Simulation summary

Task: estimate the r2SCAN meta-GGA result for MgMnTe4 [No. 14].
Answer: net magnetization 0.00 μB per atom

Task: estimate the r²SCAN+rVV10 result for Ba2Sb2O7 [No. 74].
Answer: net magnetization 0.00 μB per atom

Task: estimate the r2SCAN meta-GGA result for NaYBeF6 [P21/m].
Answer: net magnetization 0.00 μB per atom

Task: estimate the r2SCAN meta-GGA result for Y2Co3P4 [No. 64] (remark: the magnetic order is undecided).
Answer: net magnetization 0.15 μB per atom

Q: What does r2SCAN meta-GGA give for Ti6Al2N [I4/mmm] (remark: the magnetic order is undecided)?
A: The net magnetization is 0.08 μB per atom.

Q: What does r2SCAN meta-GGA give for K3AlO3 [C2/m]?
A: The net magnetization is 0.00 μB per atom.

Task: estimate the r2SCAN meta-GGA result for Ca5La [No. 187].
Answer: net magnetization 0.00 μB per atom

Task: estimate the r2SCAN meta-GGA result for olivine Mn2GeS4.
Answer: net magnetization 0.00 μB per atom